Computed values

compound, space group, system, theory, remark, isotropic hyperfine constant a of yttrium-89 [MHz], anisotropic ⁸⁹Y hyperfine parameter b (A∥ = a + 2b) [MHz]
cubic Y2O3, Ia-3, "nickel on the yttrium site (Ni_Y), charge 0, spin 1/2, on the Y site with 6 O at a mean 2.28 Å, about Ci symmetry, nucleus: Y with 6 O at 2.24 to 2.34 Å, 3.4 Å from the atom with the most spin, mean of 2 alike", PBEsol on HSE06 geometries, hardly checked against measurements for such a metal; the isotropic part lacks core polarization, -0.23, 0.08